First-principles data

[r2SCAN on HSE06 geometries] alpha-quartz SiO2 (P3221), Hf on Si's site next to P on Si's site, charge 0, spin 1/2, about C1 symmetry, nucleus: O with 1 Si at 1.63 Å, 1 P at 1.73 Å and 1 Hf at 2.82 Å, 1.73 Å from the atom with the most spin (remark: this charge is never the stable one): ¹⁷O C_Q = -5.80 MHz, N↑ − N↓ in the atom's Voronoi cell = 0.173 electrons